* tetragonal HfNi4Al3 (P4/mmm, no. 123): DFT (r2SCAN) volume 12.9 Å³/atom
* MnIn2Br6Cl2 (C2/m): r2SCAN+U+rVV10 electron density of states mass 0.44 m_e, effective density of conduction states at 300 K 7.4e+18 per cm³, distance to the next conduction band of its spin 0.62 eV, hole mass 17 m_e, hole density of states mass 9.6 m_e, effective density of valence states at 300 K 7.5e+20 per cm³
* hexagonal ThRhGa (P-62m, no. 189): DFT (r2SCAN) quadrupole coupling size (Ga) 23.4 MHz, highest NQR line (Ga) 11.8 MHz
* orthorhombic Sn3Se2S (Immm, no. 71): r2SCAN+rVV10 volume 25.9 Å³/atom